Calculated properties

r2SCAN ΔSCF on r2SCAN+rVV10 geometries predicts that a Br atom (bonded to Ga of the surface) of reacted HBr (split into Br (on Ga) and H (on N)) on bare GaN(10-10) (coverage 1.01 per nm²) (remark: its lab check passed, but had no case like this; other products may be lower) has a Br 3d5/2 core-electron binding energy (CEBE) from the adsorbate-free substrate's vacuum level on a scale anchored to one measured line of 73.70 eV.

r2SCAN+rVV10 predicts that one Mo atom on free-standing intact monolayer h-BN under 2% biaxial tension (at the highest point of the minimum-energy path through the sheet) has a deformation energy of the sheet of 11.80 eV.

r2SCAN+rVV10 gives SiH4 adsorbed on amorphous SiO2 with a methylated surface, used as a model of SiOCH, having 2.8 Si-CH3 and 1.4 OH per square nanometer (1.45 nm² of surface per supercell) (remark: not checked against measurements; one patch of a glass that a learned potential made; the slab may have a lower form) an adsorption energy of the intact molecule, negative when bound of -0.28 eV.

r2SCAN+rVV10 gives O3 on the unpassivated (10-10) face of wurtzite ZnO (adsorbed without dissociation, 0.75/nm²) (remark: the gap nearly closes, so it's sensitive to the cell and method) a binding energy to the surface (negative if bound) of -1.23 eV.

transition-state theory on HSE06-D3(BJ)//r2SCAN+rVV10 predicts that the reaction CH3(g) + H* → CH4(g) (abstraction by a radical) at a surface Si atom on hydrogen-terminated 4H-SiC(11-20) surface (slab model with a 1.07 nm² lateral cell) (remark: r2SCAN+rVV10 missed its lab check on barriers) has a log10 of the rate in s⁻¹ per unoccupied site for gas-phase reactant at 1 Torr crossing the barrier at 1100 °C of 4.0, a log10 of the rate in s⁻¹ per unoccupied site for gas-phase reactant at 1 Torr crossing the barrier at 1350 °C of 4.1 and a log10 of the rate in s⁻¹ per unoccupied site for gas-phase reactant at 1 Torr crossing the barrier at 1600 °C of 4.2.

ωB97M-V//ωB97X-D3(BJ) gives gaseous CuO (name: copper monoxide) (remark: lacks the spin-orbit correction) a ΔE for anion relaxation from the neutral equilibrium structure of -0.11 eV.

r2SCAN gives a free-standing 1.06 nm thick (110) film of IrAl (Pm-3m) (5 atomic layers, with 7.9 Cl atoms/nm² adsorbed in an ordered layer on the top face) a Cl height above the topmost atom of the film of 1.78 Å, a shortest Cl–Al adsorbate–substrate distance of 2.48 Å, a shortest Cl–Ir adsorbate–substrate distance of 2.49 Å and a shortest distance from adsorbed Cl to Cl of 2.99 Å.

r2SCAN+rVV10 gives tricarbonyl(cycloheptatriene)molybdenum adsorbed on amorphous Ta2O5 surface with an OH density of 4.7 nm⁻² (1.27 nm² of surface per supercell) (remark: not checked against measurements; one patch of a glass that a learned potential made; the slab has a lower form) an adsorption energy of the intact molecule, negative when bound of -1.41 eV.

r2SCAN predicts that the point defect N(i) in titanium disilicide (TiSi2) (Fddd) (p(NH3) = p(H2) = 1 bar, assuming no compound formation) (remark: not checked against measurements) has a base-10 logarithm of the solid solubility of nitrogen at 100 °C in atoms per matrix atom of -15.8, a base-10 logarithm of the solid solubility of nitrogen at 400 °C in atoms per matrix atom of -8.3 and a base-10 logarithm of the solid solubility of nitrogen at 800 °C in atoms per matrix atom of -4.6.

PBEsol ΔSCF on r2SCAN+rVV10 geometries predicts that a C atom (bonded to 2 H, C and B; one of 3 alike) of gaseous triethylborane (BEt3) (single molecule in vacuum) has a C 1s binding energy (referenced to the vacuum level, calibrated to one measured line) of 289.86 eV and a C 1s binding energy shift relative to C bonded to 4 H in gas-phase CH4 of -0.98 eV.

r2SCAN predicts that a Zn atom (bonded to 4 O; 3.16 Å from the defect) at an O vacancy holding one H (charge +1; as H on metal; the missing O was bonded to 1 In and 3 Zn; nearest metals Zn at 1.9 Å, In at 2.1 Å, Zn at 2.3 Å, Zn at 2.8 Å and Zn at 3.2 Å) in amorphous In-Zn oxide (In:Zn = 1:3) (remark: such values missed their lab check; a learned potential made the glass; the sign means little, as η is near 1) has a ⁶⁷Zn C_Q of 22.0 MHz and an electric field gradient asymmetry parameter of 0.93.

RPBE//rev-vdW-DF2 predicts that the elementary step CH3* → CH2* + H* on the N-terminated (10-11) surface of ε-phase TaN (remark: not checked against measurements) has a reaction energy at infinite separation of the adsorbed species of -0.40 eV.

rev-vdW-DF2//r2SCAN+rVV10 gives the reaction [C2F3O2]* + HfCp(NMe2)3 → NMe2* + [C2F3O2]Hf(C5H5)(NMe2)2* (HfCp(NMe2)3 = (cyclopentadienyl)tris(dimethylamido)hafnium) at a full inhibitor layer of CF3COOH (bound by CF3COOH → C2O2F3* + ½ H2; 6.1 per nm²), less one molecule per cell, on clean copper (111) surface (1.48 nm² of surface per supercell) (remark: not checked against measurements; from a constrained structure, not a true saddle; the adsorbed precursor is ionized, so this holds only at about one per cell) a ΔE‡ (from the adsorbed state) of 2.18 eV.

HSE06 ΔSCF on r2SCAN+rVV10 geometries gives a C atom (in C9H24HfN3; bonded to 3 H and C; one of 3 alike) of the adsorbed product of the step N-H* + Hf(NEtMe)4 → N-Hf(NEtMe)3* + HNEtMe on (10-10)-oriented AlN whose outermost Al atoms each carry one NH2 and whose outermost N atoms each carry one H (surface coverage 1.08 nm⁻²) (remark: not checked against measurements; the product may have lower forms) a C 1s photoelectron peak shift on the binding-energy scale, taking C bonded to 3 H and one C in vapor-phase TEMAH as zero of -1.53 eV.

LAK on r2SCAN geometries predicts that a Zn atom (bonded to 4 O; 3.26 Å from the defect) at an O vacancy holding one H (charge +1; as H on metal; the missing O was bonded to 1 Ga and 2 Zn; nearest metals Ga at 1.8 Å, Zn at 2.0 Å, Zn at 2.5 Å, Zn at 3.5 Å and Zn at 3.7 Å) in amorphous In-Ga-Zn-O (In:Ga:Zn = 1:1:2) (remark: such values missed their lab check; a learned potential made the glass) has a ⁶⁷Zn C_Q of 14.7 MHz.

rev-vdW-DF2//r2SCAN+rVV10 predicts that the reaction [C6H5N]H* + SiH(NMe2)3 → [C6H5N]SiH(NMe2)2* + HNMe2 (SiH(NMe2)3 = tris(dimethylamino)silane) at a full inhibitor layer of aniline (bound by aniline → C6H6N* + ½ H2; 1.9 per nm²) on clean ruthenium (0001) surface (1.57 nm² of surface per supercell) (remark: not checked against measurements) has an energy of the transition state with respect to the separated reactants of 0.39 eV and a ΔE‡ (from the adsorbed state) of 1.18 eV.

r2SCAN+rVV10 predicts that one H2O molecule in a-Ga2O3 (TS geometry at one supercell's bottleneck, centred 1.86 Å from the nearest atom of the empty host, with a closest H–O contact of 1.37 Å) (remark: a learned potential made the glass; for the intact gas, which may also react with the glass; the gas reacts beyond the saddle; one of the path's saddles is unconfirmed, so the barrier may be too low) has a harmonic wavenumber ν̃ of the 7th highest guest mode in a rigid glass matrix of 610 cm-1 and a harmonic wavenumber ν̃ of the 8th highest guest mode in a rigid glass matrix of 470 cm-1.

HSE06-D3(BJ)//r2SCAN+rVV10 predicts that bis(ethylcyclopentadienyl)ruthenium adsorbed on a full inhibitor layer of butylphosphonic acid (bound by BuPO3H2 + OH* → PC4H10O3* + H2O; 5.6 per nm²), less one molecule per cell, on Cu2O(100) with a bridging OH density of 5.6 nm⁻², as a model of the native oxide on Cu (1.43 nm² of surface per supercell) (remark: not checked against measurements; the reference layer relaxed to a lower form) has an adsorption energy of the intact molecule, negative when bound of -0.71 eV.

RPBE//rev-vdW-DF2 gives CH3NH2/CoAl(110) with mixed Al/Co termination (remark: the same calculation in rev-vdW-DF2 missed its lab check on binding energies) an adsorption free energy in the harmonic approximation at 200 °C and 10 Pa of 0.79 eV, an adsorption free energy in the harmonic approximation at 300 °C and 10 Pa of 1.04 eV and an adsorption free energy in the harmonic approximation at 400 °C and 10 Pa of 1.29 eV.

PBEsol gives TiCu4 (Pnma) (r2SCAN structure, axes b < a < c) a resistivity–mean free path product for transport along a, constant-λ approximation of 17.2 ×10⁻¹⁶ Ω m², a ρ₀λ product along b (constant mean free path approximation) of 12.8 ×10⁻¹⁶ Ω m², a (ρ₀λ)_c, constant mean free path of 18.0 ×10⁻¹⁶ Ω m² and a ρλ product (constant mean free path, from the direction-averaged conductivity) of 15.6 ×10⁻¹⁶ Ω m².

ωB97M-V//ωB97X-D3(BJ) predicts that gaseous WF5(NHMe) (name: pentafluoro(methylamido)tungsten) has a contribution of nitrogen 2p atomic orbitals to the molecular orbital that loses an electron on vertical ionization of 60 %, a contribution of fluorine 2p atomic orbitals to the molecular orbital that loses an electron on vertical ionization of 12 %, a contribution of tungsten 5d atomic orbitals to the molecular orbital that loses an electron on vertical ionization of 12 %, a contribution of hydrogen 1s atomic orbitals to the molecular orbital that loses an electron on vertical ionization of 9 %, a contribution of carbon 2p atomic orbitals to the molecular orbital that loses an electron on vertical ionization of 5 % and a hole-orbital RMS radius (vertical ionisation) of 1.6 Å.

CCSD(T)//PBE0-D3(BJ) gives the gas-phase reaction SiHMe3 + H2O → SiMe3(OH) + H2 (remark: not checked against measurements; the barrier from the reactants' complex may be much higher) a one-step enthalpic barrier at 298 K, measured from the isolated reactants of 163.0 kJ mol⁻¹.

PBE0-D3(BJ)//ωB97X-D3(BJ) predicts that electron-impact cracking of CoHCl2 gas to CoCl2⁺ + H + 2e⁻ (remark: not checked against measurements) has a reaction threshold energy from thermochemistry at 0 K of 11.53 eV.

r2SCAN predicts that hafnium oxide (HfO2) (P21/c) (monoclinic baddeleyite phase, a < b < c, β = 100°, sheared on the (110) plane in the [00-1] direction, other stresses relaxed to zero) has a lowest q = 0 optic-mode frequency at shear strain γ = 10.5% (negative for an unstable mode) of 2.75 THz.

transition-state theory on optB88-vdW//r2SCAN+rVV10 predicts that the reaction [C4H11O3P]* + Ru(tmm)(CO)3 → [C4H11O3P]Ru(tmm)(CO)2* + CO (Ru(tmm)(CO)3 = tricarbonyl(trimethylenemethane)ruthenium) at a full inhibitor layer of butylphosphonic acid (bound by BuPO3H2 → PC4H10O3* + ½ H2; 5.4 per nm²), less one molecule per cell, on clean tungsten (110) surface (1.48 nm² supercell, gas pressure 10 Pa) (remark: not checked against measurements; a structure isn't fully relaxed; from a constrained structure, not a true saddle; the reference layer relaxed to a lower form; with estimated vibrations) has a log10 k_fwd (k_fwd in s⁻¹, adsorbed reactant) at 250 °C of -25.7.

transition-state theory on r2SCAN+rVV10 (no better than guessing on published processes) gives the initial uptake of bis(cyclopentadienyl)ruthenium after the inhibitor acetic acid (100 Pa; a layer with a one-molecule gap in each cell wherever it stays, which leaves SiOCH with none) on clean Ru(0001) vs. SiOCH modelled as methylated a-SiO2 with 2.8 Si-CH3/nm² and 1.4 OH/nm² (p_precursor = 10 Pa) (remark: this method missed its lab check on sticking probabilities; first steps on ideal surfaces, not a film's selectivity; one patch of a glass that a learned potential made; the slab may have a lower form; this approach missed its lab check on selectivity; uptake on Ru(0001) is rough; uptake on SiOCH may be too low) a log10[uptake rate on Ru(0001) / uptake rate on SiOCH] at 150 °C of -5.4, a log10[uptake rate on Ru(0001) / uptake rate on SiOCH] at 250 °C of -5.2 and a log10[uptake rate on Ru(0001) / uptake rate on SiOCH] at 350 °C of -5.1.

PBE0-D3(BJ)/SMD//B3LYP-D4 predicts that the aqueous cleavage of the B-O bond of [B(OH)F2-OSiH3]⁻ (a cluster model of borosilicate glass) by H3PO4 (with 3 extra water molecules treated explicitly, 1 mol L⁻¹ etchant, via a dissociative pathway) (remark: this method missed its lab check; the change with temperature is unreliable; rough, as its top isn't a saddle) has a log10 k (Eyring, per bond, k in s⁻¹, 80 °C, 1 M etchant) of 3.4 and a log10 k (Eyring, per bond, k in s⁻¹, 160 °C, 1 M etchant) of 3.4.

r2SCAN predicts that an O vacancy holding two H (charge +1; as two H on metals; the missing O was bonded to 1 In and 3 Zn; nearest metals Zn at 1.8 Å, Zn at 1.9 Å, Zn at 2.1 Å, In at 2.6 Å and Ga at 3.2 Å) in amorphous In-Ga-Zn-O (In:Ga:Zn = 1:1:4) (remark: not checked against measurements; a learned potential made the glass; this form is never the stable one in HSE06) has a standard deviation of the full EPR spectrum due to In, Ga and H hyperfine splittings of 11.5 mT, a second-moment width √M2 of the full In, Ga and H ESR hyperfine envelope omitting the nucleus with the largest share of M2 of 5.9 mT and a normalized participation ratio of the spin density (~160-atom cell) of 0.061.

transition-state theory with Eckart tunneling on PBE0-D3(BJ)//ωB97X-D3(BJ) predicts that the formation of IrH(OH)Cl(CO)2 from IrCl(CO)2 and H2O by gas-phase oxidative addition (remark: the same calculation in ωB97M-V missed its lab check on rates; may be far slower at low pressure) has a log10 k at 100 °C (high-pressure limit, k in cm³ molecule⁻¹ s⁻¹) of -18.7, a log10 k at 200 °C (high-pressure limit, k in cm³ molecule⁻¹ s⁻¹) of -17.8, a log10 k at 300 °C (high-pressure limit, k in cm³ molecule⁻¹ s⁻¹) of -17.1 and a log10 k at 400 °C (high-pressure limit, k in cm³ molecule⁻¹ s⁻¹) of -16.5.

HSE06 predicts that a near-interface interstitial H atom in the pseudomorphic Al0.25Ga0.75N-on-GaN(0001) stack (defect 2.7 Å deep in GaN from interface 1, gallium face (0001) in contact with Al0.25Ga0.75N, attached to 1 N when its charge is +1 and 3 Ga when it is -1) (remark: one site in one model; a metastable level; this method missed its lab check) has a (0/-1) charge transition level above the VBM of GaN of 2.02 eV, a conduction band minimum of GaN minus the (0/-1) charge transition level of 1.19 eV, a (0/-1) charge transition level above the VBM of Al0.25Ga0.75N of 2.26 eV and a conduction band minimum of Al0.25Ga0.75N minus the (0/-1) charge transition level of 1.46 eV.

r2SCAN on r2SCAN+rVV10 geometries gives a Zr atom (in C6H18N3Zr; bonded to 3 N, and to Si of the surface) of the adsorbed product of the step Si-H* + Zr(NMe2)4 → Si-Zr(NMe2)3* + HNMe2 on (2×1)-reconstructed Si(100) surface with each dimer atom capped by one H (surface coverage 0.85 nm⁻²) (remark: the product may have lower forms) a Bader charge on Zr in the ground state of 2.17 e, a final-state Bader charge of Zr, including the core-hole charge of 1.95 e and a core-hole-induced increase in the adsorbate's Bader electron count (overestimates CT) of 0.45.

r2SCAN+rVV10 predicts that (0001)-oriented wurtzite AlN between shorted (001)-oriented platinum electrodes (8 cation layers, fcc platinum pseudomorphic to the film, single ferroelectric domain, abrupt junctions) (remark: the same calculation in HSE06 missed its lab check) has a Φn (P pointing away from the interface) of 3.45 eV, an electron barrier height for polarization directed toward the interface of 3.62 eV, a hole Schottky barrier height with polarization pointing away from the interface of 1.49 eV and a hole SBH at the interface on the head side of the polarization vector of 1.31 eV.